Computed values

oxygen vacancy with incorporated nitrogen near the interface between amorphous Al2O3 and the amorphous InGa3Zn2O8 beneath it, 4.9 Å deep in a-InGa3Zn2O8, measured from interface 1 by HISS (remark: one site in one model; the glass itself may hold the carrier; the same calculation in HSE06 missed its lab check) => E(0/-1) − EV, with EV of amorphous InGa3Zn2O8 3.15 eV
amorphous indium zinc oxide with an atomic In:Zn ratio of 1:5, O atom (bonded to 4 Zn at 1.94 to 2.14 Å), melt-quench model no. 1, without defects by HSE06 on r2SCAN geometries (remark: such values missed their lab check; a learned potential made the glass) => NQCC C_Q for ¹⁷O -2.18 MHz
rhodium silicide [P213], rhodium atoms randomly occupying silicon lattice sites, concentration 12% on the silicon sublattice, 6.2 per 100 sites overall by DFT-PBEsol => shortest Si–Si distance 2.63 Å, shortest Si–Rh distance 2.30 Å, shortest Rh–Rh distance 2.50 Å
gaseous SO(OH)2, name: sulfurous acid by ωB97X-D3(BJ) => r_min(S–O bond) 1.453 Å, longest bonded S–O distance 1.617 Å, oxygen–hydrogen bond length 0.971 Å
Al(CH3CH(CH2)CH3)F adsorbed on Al-terminated γ-TiAl(110) by r2SCAN+rVV10//rev-vdW-DF2 (remark: the same calculation in rev-vdW-DF2 missed its lab check; the slab's lower magnetic state isn't used) => ΔE_form (ref. Al(s), CH4(g), HF(g), H2(g)) -0.13 eV
CH3CH2CH2C adsorbed on Ru/Si-terminated CsCl-type RuSi(110) by rev-vdW-DF2 => q_ads (Bader) -0.95 e, work function change upon adsorption at one adsorbate per 0.97 nm² -0.38 eV, highest harmonic wavenumber of the adsorbate 3011 1/cm
N on O's site in amorphous In-Ga-Zn oxide (In:Ga:Zn = 3:2:1), at an O site originally bonded to Ga at 1.85 Å, Ga at 1.97 Å, In at 2.25 Å, In at 2.63 Å, Fermi level at the conduction band minimum, against ½N2 and ½O2 by HSE06 (relaxed in HSE06) (remark: a learned potential made the glass; not checked against measurements, and a related check on crystals missed; one site in one model; includes a lasting rearrangement of the glass) => E_f (q = -1) 3.24 eV
one Na atom on a substrate-free 1T-ZrS2 single layer with an isolated S vacancy in the upper atomic plane of S by r2SCAN+rVV10 (remark: not checked against measurements; a trap on the path costs more to leave) => penetration barrier from above, relative to the landing site 2.88 eV, energy barrier for penetration through the sheet from below, measured from the landing site 3.19 eV
bare monoclinic HfO2(-111), reacted SiMe3(NHSiMe3) (split into C3H9Si (on O) and C3H10NSi (on Hf)), coverage 0.76 per nm² by r2SCAN on r2SCAN+rVV10 geometries (remark: other products may be lower) => adsorbate-induced VL shift vs. the surface before adsorption -0.57 eV
gas-phase reaction W(OEt)6 → W(OEt)5 + OEt by r2SCAN-D4//PBE0-D3(BJ) (remark: not checked against measurements) => bond dissociation energy at 298 K (as an enthalpy) 324.8 kJ mol⁻¹
amorphous InGaZnO4, O atom (neighbours In at 2.10 Å (which has 5 O), In at 2.13 Å (5 O), In at 2.18 Å (6 O); 2.51 Å from the defect) at interstitial H (charge -1; as H on metal; nearest metals Zn at 1.7 Å, Zn at 1.7 Å, Ga at 2.2 Å, In at 2.8 Å and In at 3.0 Å) by r2SCAN ΔSCF (remark: not checked against measurements; a learned potential made the glass; usually not the lowest form at this charge; without the cell's charged background, about 0.2 eV higher per unit of positive charge) => O 1s BE shift vs. mean O BE of the defect-free film -1.22 eV
magnesium oxide [Fm-3m], F_O defect, charge state +1 by DFT (r2SCAN) => F–Mg distance to the 6 nearest Mg neighbors 2.20 Å, F–Mg bond-stretching force constant (6 nearest Mg neighbours) -0.2 eV/Å²
amorphous 1:3:2 indium-gallium-zinc oxide, O atom (bonded to 3 In and 1 Ga; 3.64 Å from the defect) at interstitial H (charge +1; as a hydroxyl; nearest metals Zn at 2.5 Å, In at 2.7 Å, Zn at 2.8 Å, Ga at 3.0 Å and Zn at 3.0 Å) by HSE06 on r2SCAN geometries (remark: such values missed their lab check; a learned potential made the glass; the sign means little, as η is near 1) => NQCC C_Q for ¹⁷O -2.70 MHz
amorphous Al2O3 between Mo(110) electrodes with 6.2 more O per nm², Al atom (bonded to 4 O at 1.77 to 1.79 Å; 3.2 Å into the amorphous Al2O3 from the electrode's outer plane) in a stack by LAK ΔSCF on r2SCAN geometries (remark: atoms' shifts narrowly missed their lab check; one small model of the interface; the stack has a lower, rebuilt form; the oxide's binding energies are probably too high) => Al 2p BE (vs. EF, calibrated to one measured line) 75.49 eV
perovskite-type SrTiO3, (110) film at -3% biaxial strain, space group Imm2, pseudocubic axes a ≤ b by PBEsol on r2SCAN+rVV10 geometries (remark: not checked against measurements) => average strontium Born charge along a 2.56 e, ⟨Z*bb⟩ of Sr 2.56 e, average dynamical effective charge of strontium in the c direction 2.50 e, average titanium Born charge along a 7.14 e, ⟨Z*bb⟩ of Ti 7.14 e, average dynamical effective charge of titanium in the c direction 7.40 e
gas-phase reaction AlCpI2 → AlCp + I2 by ωB97M(2)//PBE0-D3(BJ) (remark: not checked against measurements) => reaction enthalpy at 298 K 298.8 kJ mol⁻¹
α-gallium nitride, P_N-F_N, charge 0, atom: Ga with 2 N at 1.98 to 1.99 Å, 1 P at 2.28 Å, 1 Ga at 2.51 Å and 1 F at 2.56 Å, 2.3 Å from the defect by HSE06 ΔSCF on r2SCAN geometries (remark: such values missed their lab check, which had only other elements) => Ga 2p core-level binding energy shift from the defect-free crystal -0.67 eV
HfCl4 on unpassivated, bare Ru(10-10), undissociated, 1.09 molecules/nm² by vdW-DF2 => shortest adsorbate–surface Hf–Ru distance 2.65 Å
bare Cu(111) slab, O atom (bonded to N, and to Cu of the surface; one of 2 alike) of intact adsorbed NO2, adsorption density 1.14 nm⁻² by RPBE ΔSCF on r2SCAN+rVV10 geometries (remark: not checked against measurements) => ΔBE(O 1s) vs. O bonded to 2 H in gas-phase H2O, after adding the work function Φ of the adsorbate-free surface -3.74 eV
Rh(211) carrying a 1,3-cyclohexadiene adlayer, 1.78 nm² cell, chd: 1,3-cyclohexadiene by RPBE//rev-vdW-DF2 (remark: not checked against measurements; lies above a mixture of thinner and denser layers in rev-vdW-DF2) => average adsorption energy per adsorbate at a coverage of 2.8 nm⁻² (negative if bound) -0.41 eV
gas-phase dissociative electron attachment e⁻ + LaCl2(NMe2) → LaCl2⁻ + NMe2 by CCSD(T)//ωB97X-D3(BJ) (remark: not checked against measurements) => reaction threshold energy from thermochemistry at 0 K 2.35 eV
H2O on δ-Ni2Si(100), Ni-terminated, in the b < a < c axis setting by detailed balance with unit sticking on r2SCAN+rVV10//rev-vdW-DF2 (remark: the same calculation in rev-vdW-DF2 missed its lab check on binding energies) => lg(k_des/s⁻¹) at T = 200 °C 6.9, lg(k_des/s⁻¹) at T = 300 °C 8.2, lg(k_des/s⁻¹) at T = 400 °C 9.1
otherwise H-passivated Si(111) surface, reaction SiH3CH3(g) → SiH2CH3* + H* (dissociative adsorption) at two neighbouring top atoms (bare Si and bare Si), lateral cell area of 1.15 nm² by r2SCAN+rVV10 (remark: not checked against measurements) => ΔE_ads before reaction (negative if bound) -0.27 eV, reaction energy relative to the separated reactants -2.51 eV
Mo [Im-3m], under a constant hydrostatic pressure of 4 GPa, in shear on (112) along [-1-11], other stresses relaxed, stress and strain counted from the hydrostatic state by RPBE (remark: not checked against measurements) => ideal shear strength (first maximum of the true stress) 15.5 GPa, shear strain (engineering) at peak stress 17.5 %